Simulation summary

formula & space group & case & theory & remark & E$_{vac}$ − E$_{F}$ [eV] & expt. \\
\hline
hexagonal tungsten silicide & - & (0001)-oriented surface, 4.4 Å thick film & DFT-HSE06 & - & 4.2 & WSi2 (I4/mmm): work function 4.7 eV (300 K) \\
CoNiB & Ima2 & (010) surface, 9.8 Å film & DFT-PBEsol & - & 4.4 & - \\
δ-WN & P-6m2 & (11-20) surface, 5.7 Å film & WC & - & 4.3 & WN (phase not stated): work function 5 eV \\
AlSiSr & #187 & (11$\bar{2}$0)-oriented surface, 6.4 Å thick film & r2SCAN+D4 & doubtful & 3.5 & - \\
tantalum metal (Ta) & - & (110) slab, ~9 Å thick & DFT-PBEsol & - & 4.9 & - \\
AgCo$_{2}$Ir & #47 & (110)-oriented surface, 8.5 Å thick film & DFT-PBEsol & - & 5.1 & - \\
KNi$_{2}$Se$_{2}$ & #139 & (101)-oriented surface, 3.7 Å thick film & DFT-r2SCAN & - & 4.4 & - \\
MoSiC2 & P63mc & (11-20) surface, 7.8 Å film & DFT-PBE & - & 4.6 & - \\
molybdenum(IV) telluride (MoTe$_{2}$) & - & two-dimensional crystal & DFT-PBE & - & 4.5 & - \\
tetragonal chromium monoboride & - & (110)-oriented surface, 5.1 Å thick film & DFT-PBEsol & doubtful & 5.1 & CrB (Cmcm): work function 3.03 eV (298 K) \\
HfTiSi2 & Pmn21 & (100) surface, 5.5 Å film & DFT-PBE & - & 3.9 & - \\
ordered Ta$_{0.5}$Nb$_{0.5}$Al$_{3}$ & #12 & (010)-oriented surface, 3.9 Å thick film & DFT-PBE & - & 4.2 & - \\